{"formula": "cubic RhPtGe", "sg": "F-43m", "xc": "PBEsol", "B0 [GPa]": 211}
{"formula": "tetragonal PdAuIn2", "sg": "P4/mmm", "case": "(110) facet, film thickness 4.7 Å", "xc": "r2SCAN+SOC", "remark": "doubtful: the k-mesh, or the interpolation on it, may be too coarse", "electron work function [eV]": 4.48}
{"formula": "HfCuZn", "sg": "P31m", "case": "Cd substituting for Cu (next to 6 Hf and 3 Zn), 1 in 9", "xc": "AM05", "remark": "doubtful: it includes the strain energy of another functional's geometry", "energy of substitution [eV]": 1.02}
{"formula": "orthorhombic La4Lu2IrTe2", "sg": "Amm2", "xc": "MACE-MPA-0 (machine-learned potential)", "average volume per atom [Å³/atom]": 28.9}
{"formula": "Eu2O2S", "sg": "P-3m1", "case": "(11-20) surface, 7.7 Å film", "xc": "CHGNet 0.3.0 (machine-learned potential)", "γ_surf [J m-2]": 0.67}
{"formula": "tetragonal YMn2B2", "sg": "I4/mmm", "case": "C substitutional on B, 1-in-10 replacement", "xc": "HSE06", "remark": "doubtful: the cell isn't fully relaxed", "density of states N(E) averaged over approximately EF ± 0.4 eV [states/eV per atom]": 0.319, "spin polarization around the Fermi energy [%]": 13.61, "total spin magnetic moment of the cell [μB]": 36.84, "highest spin magnetic moment among all atomic sites [μB]": 3.998}
{"formula": "monoclinic In2AlAs2Sb", "sg": "Cm", "case": "Se substitutional on As (site 2 of 4), doped with 25% selenium", "xc": "PBEsol+D3", "calculated energy separation between the highest filled and lowest empty states [eV]": 0.000}
{"formula": "trigonal WMo2VTe8", "sg": "P3m1", "case": "neutral Te monovacancy (site 6 of 8), 36-atom supercell", "xc": "rVV10", "total spin magnetic moment of the cell [μB]": 5, "highest spin magnetic moment among all atomic sites [μB]": 1.753}
{"formula": "tetragonal W3Mo", "sg": "I4/mmm", "case": "neutral W monovacancy (site 1 of 3), 32-atom supercell", "xc": "r2SCAN", "average displacement of first-nearest-neighbor atoms away from the defect site [Å]": -0.022, "largest host-atom relaxation distance [Å]": 0.039}
{"formula": "Hf3TiIn2Al2", "sg": "I4mm", "xc": "PBEsol", "longitudinal sound velocity vl (polycrystalline) [km/s]": 4.458, "polycrystalline transverse sound velocity [km/s]": 2.458, "elastic Debye temperature θD [K]": 306.0}
{"formula": "rhombohedral SnGe7", "sg": "R3", "xc": "HSE06", "density of states N(E) averaged over approximately EF ± 0.4 eV [states/eV per atom]": 0.170}
{"formula": "tetragonal Sr4Zn", "sg": "I4/mmm", "xc": "r2SCAN", "cell parameter a [Å]": 4.044, "cell length c [Å]": 27.31}
{"formula": "triclinic VTeSe4", "sg": "P-1", "xc": "rVV10", "lowest optical phonon frequency at Γ (imaginary shown as negative) [cm^-1]": 41.61}
{"formula": "monoclinic Ag5BiTe6", "sg": "C2/m", "xc": "PBEsol", "density of states N(E) averaged over approximately EF ± 0.4 eV [states/eV per atom]": 0.493}
{"formula": "rhombohedral Al2AsSb", "sg": "R-3m", "xc": "PBEsol", "density of states N(E) averaged over approximately EF ± 0.4 eV [states/eV per atom]": 0.346}
{"formula": "SrMgPd", "sg": "Pnma", "xc": "r2SCAN", "ΔHf [eV atom⁻¹]": -0.54}